{"formula": "In3AuCu2Ni3Pd3", "sg": "#2", "xc": "r2SCAN", "average distance between Cu and its 12 nearest neighbours [Å]": 2.737}
{"formula": "RhCu3Ag", "sg": "Cm", "xc": "r2SCAN", "average distance between Cu and its 12 nearest neighbours [Å]": 2.647, "average distance between Ag and its 12 nearest neighbours [Å]": 2.666}
{"formula": "Al4Ag3CuMg4", "sg": "#10", "xc": "r2SCAN", "average distance between Cu and its 12 nearest neighbours [Å]": 2.844, "average distance between Ag and its 12 nearest neighbours [Å]": 2.882}
{"formula": "Zn4Mg6AuCu", "sg": "#44", "xc": "r2SCAN", "average distance between Cu and its 12 nearest neighbours [Å]": 2.837}